Computed values

When AgSe6Br2 in P-1 is calculated with HSE06 hybrid DFT, the sizes of the largest moments within atomic spheres (Ag) is 0.24 μB, the sizes of the largest moments within atomic spheres (Br) is 0.11 μB and the sizes of the largest moments within atomic spheres (Se) is 0.10 μB. When orthorhombic Ca2BeP2 in No. 36 is calculated with r2SCAN meta-GGA, the volume is 21.2 Å³ per atom.